DFT results

We ran DD-PBE0 on r2SCAN geometries on an excess Ru atom in non-crystalline Zn₂SiO₄ (charge +3, Fermi level at mid-gap, mean over cells' lowest sites) (remark: not checked against measurements; a learned potential made the glass) and found that its E_sol vs. isolated Ru atom is -4.29 eV. When cobalt in an interstitial position in Ta₂AlC [P6₃/mmc] is calculated with optB86b-vdW on r2SCAN geometries (remark: not checked against measurements), the dissolution energy of Co, referenced to bulk Co is 0.56 eV. When one N2 molecule in amorphous Si₃N₄ network (at one cell's lowest site, centred 2.63 Å from the nearest atom of the undisturbed glass, closest contact N to N 2.55 Å) is calculated with rev-vdW-DF2 on r2SCAN+rVV10 geometries (remark: not checked against measurements; a learned potential made the glass; for the intact gas, which may also react with the glass), the E(host + dissolved gas) − E(host) − E(free gas) is 1.06 eV. When one HF molecule in organosilicate glass (SiCOH) with CH2 as a quarter of its bridges (modelled as Si32C16O48H32) (at one cell's lowest site, centred 2.26 Å from the nearest atom of the undisturbed glass, closest contact H to O 1.65 Å) is calculated with rev-vdW-DF2 on r2SCAN+rVV10 geometries (remark: not checked against measurements; the glass is a bond-switching model), the E(host + dissolved gas) − E(host) − E(free gas) is -0.56 eV.